Computed values

formula, symmetry, system, method, remark, specific surface energy [J/m2]
Ru2Co2NiAl5, R-3m, "(11-20) surface, 8.2 Å film", HSE06, doubtful: it includes the strain energy of another functional's geometry, 2.5
C1 Hf1 Zr1(112̄0) surface, P3m1, 8.2 Å slab, LDA, doubtful: it includes the strain energy of another functional's geometry, 2.6
VWSn, I4/mmm, "(101) surface, 12.5 Å film", HSE06, doubtful: it includes the strain energy of another functional's geometry, 2.1
Y5GaAl4, P4/mmm, "(110) surface, 7.5 Å film", r2SCAN+SOC, doubtful: it includes the strain energy of another functional's geometry, 1.2
uranium monoantimonide(001) surface, Fm3̄m, 9.1 Å slab, LDA, -, 1.0
Ag5 Mg4 Zr1(110) surface, P4/mmm, 6.8 Å slab, PBEsol, -, 1.1
cobalt monoaluminide(112̄0) surface, P3m1, 4.0 Å slab, r2SCAN, -, 1.7
Cu2 Mn1 S4 Si1(100) surface, I4̄2m, 5.3 Å slab, PBEsol, -, 0.5
Cd1 Hg1 S2(100) surface, Pna2₁, 3.6 Å slab, PET-MAD-S 1.6 (machine-learned potential), -, 0.3
Ag1 Pd4 Sn1(100) surface, C2/m, 16.8 Å slab, MS-PBEl, doubtful: it includes the strain energy of another functional's geometry, 1.4
Co1 Fe4 Zr5(110) surface, P4/mmm, 8.8 Å slab, MACE-MPA-0 (machine-learned potential), -, 1.8
Al4 Co5 Ga1(110) surface, P4/mmm, 8.0 Å slab, SevenNet-l3i5 (machine-learned potential), -, 1.7
La3Pt4Ge2, C2/m, "(010) surface, 8.6 Å film", HSE06, doubtful: it includes the strain energy of another functional's geometry, 1.2
ScRh2Si, I4/mmm, "(100) surface, 8.2 Å film", PET-OMAD-S (machine-learned potential), -, 1.5
Pb2CdSTe2, P-3m1, "(11-20) surface, 8.7 Å film", LDA, doubtful: it includes the strain energy of another functional's geometry, 0.4
Ag1 Sr2(001) surface, C2/m, 7.5 Å slab, HSE06, doubtful: it includes the strain energy of another functional's geometry, 0.4